Simulation summary

compound	symmetry	system	method	result
BaBi2O6(10-11) slab	P-31m	14.8 Å film	LDA	surface energy 0.80 J/m²
GaAlSeS	P3m1	atomically thin sheet, 4 layers	r2SCAN+D3(BJ)	hole mass (harmonic mean over directions) 4.597 m_e